InScF₆ in R3̄ was studied in DD-r2SCANH with spin-orbit coupling, where its bandgap difference (lowest direct − fundamental, DD-r2SCANH) equals 0.00 eV.
CdRb₂SiSe₄ in I4̄2m was studied in DD-r2SCANH with spin-orbit coupling, where its bandgap difference (lowest direct − fundamental, DD-r2SCANH) equals 0.00 eV.
SnZrO₄ in P2/c was studied in DD-r2SCANH with spin-orbit coupling, where its bandgap difference (lowest direct − fundamental, DD-r2SCANH) equals 0.18 eV.
Within DD-r2SCANH with spin-orbit coupling, ordered Ba₀.₅Ca₀.₅Ga₂O₄ in Imm2 is found to have a bandgap difference (lowest direct − fundamental, DD-r2SCANH) of 0.00 eV.
Within DD-r2SCANH with spin-orbit coupling, ordered Mg₀.₅Hg₀.₂₅Zn₀.₂₅Se in I4̄2m is found to have a bandgap difference (lowest direct − fundamental, DD-r2SCANH) of 0.00 eV.
BaSi₆N₈ in Imm2 was studied in DD-r2SCANH with spin-orbit coupling, where its bandgap difference (lowest direct − fundamental, DD-r2SCANH) equals 0.42 eV.
Within DD-r2SCANH with spin-orbit coupling, AlAsO₄ in I4̄ is found to have a bandgap difference (lowest direct − fundamental, DD-r2SCANH) of 0.00 eV.
Within DD-r2SCANH, beta-Si₃N₄ is found to have a bandgap difference (lowest direct − fundamental, DD-r2SCANH) of 0.24 eV.
wurtzite CdO in P6₃mc was studied in DD-r2SCANH with spin-orbit coupling, where its bandgap difference (lowest direct − fundamental, DD-r2SCANH) equals 0.00 eV.
Nb₂SbS₁₀ in P2₁2₁2 was studied in DD-r2SCANH with spin-orbit coupling, where its bandgap difference (lowest direct − fundamental, DD-r2SCANH) equals 0.05 eV.
Cu₂C₆N₅H₄Br in Cc was studied in DD-r2SCANH with spin-orbit coupling, where its bandgap difference (lowest direct − fundamental, DD-r2SCANH) equals 0.17 eV.
Within DD-r2SCANH with spin-orbit coupling, ScAgSeS in P3m1 is found to have a bandgap difference (lowest direct − fundamental, DD-r2SCANH) of 0.48 eV.
Sr₅Si₂N₆ in C2/c was studied in DD-r2SCANH with spin-orbit coupling, where its bandgap difference (lowest direct − fundamental, DD-r2SCANH) equals 0.17 eV.
chalcopyrite AlCuS₂ was studied in DD-r2SCANH with spin-orbit coupling, where its bandgap difference (lowest direct − fundamental, DD-r2SCANH) equals 0.00 eV.
Within DD-r2SCANH with spin-orbit coupling, Na2BaSiS4 in I-42m is found to have a bandgap difference (lowest direct − fundamental, DD-r2SCANH) of 0.00 eV.
Within DD-r2SCANH with spin-orbit coupling, Sc₃TeI₇ in P3m1 is found to have a bandgap difference (lowest direct − fundamental, DD-r2SCANH) of 0.01 eV.
Within DD-r2SCANH with spin-orbit coupling, zinc-blende GaP is found to have a bandgap difference (lowest direct − fundamental, DD-r2SCANH) of 0.66 eV.
ferroelectric LiTaO3 in R3c was studied in DD-r2SCANH with spin-orbit coupling, where its bandgap difference (lowest direct − fundamental, DD-r2SCANH) equals 0.02 eV.
Within DD-r2SCANH with spin-orbit coupling, Sr₂OI₂ in Ibam is found to have a bandgap difference (lowest direct − fundamental, DD-r2SCANH) of 0.22 eV.
In₆PtGe₂O₉ in Fm3̄m was studied in DD-r2SCANH with spin-orbit coupling, where its bandgap difference (lowest direct − fundamental, DD-r2SCANH) equals 0.08 eV.
Ge₄SiSe₆ in Cc was studied in DD-r2SCANH with spin-orbit coupling, where its bandgap difference (lowest direct − fundamental, DD-r2SCANH) equals 0.11 eV.
K2SnAs2S6 in P-3 was studied in DD-r2SCANH with spin-orbit coupling, where its bandgap difference (lowest direct − fundamental, DD-r2SCANH) equals 0.30 eV.
double perovskite NbScBa₂O₆ in Fm3̄m was studied in DD-r2SCANH with spin-orbit coupling, where its bandgap difference (lowest direct − fundamental, DD-r2SCANH) equals 0.00 eV.
Within DD-r2SCANH with spin-orbit coupling, Ga₄GeSb₂Te in I4̄2m is found to have a bandgap difference (lowest direct − fundamental, DD-r2SCANH) of 0.00 eV.
Within DD-r2SCANH with spin-orbit coupling, MoLuO₄ in P1̄ is found to have a bandgap difference (lowest direct − fundamental, DD-r2SCANH) of 0.09 eV.
byströmite (MgSb₂O₆) was studied in DD-r2SCANH with spin-orbit coupling, where its bandgap difference (lowest direct − fundamental, DD-r2SCANH) equals 0.00 eV.
AlGeO₃ in P3̄1m was studied in DD-r2SCANH with spin-orbit coupling, where its bandgap difference (lowest direct − fundamental, DD-r2SCANH) equals 0.00 eV.
Within DD-r2SCANH with spin-orbit coupling, baddeleyite-type NbON in P2₁/c is found to have a bandgap difference (lowest direct − fundamental, DD-r2SCANH) of 0.13 eV.
Within DD-r2SCANH with spin-orbit coupling, β-Mg3As2 in P-3m1 is found to have a bandgap difference (lowest direct − fundamental, DD-r2SCANH) of 0.27 eV.
TaSbO₅ in Cc was studied in DD-r2SCANH with spin-orbit coupling, where its bandgap difference (lowest direct − fundamental, DD-r2SCANH) equals 0.00 eV.
Within DD-r2SCANH, CuTmTe₂ in R3̄m (remark: 4f levels left out) is found to have a bandgap difference (lowest direct − fundamental, DD-r2SCANH) of 0.84 eV.
Within DD-r2SCANH with spin-orbit coupling, InScS₃ in Cmc2₁ is found to have a bandgap difference (lowest direct − fundamental, DD-r2SCANH) of 0.11 eV.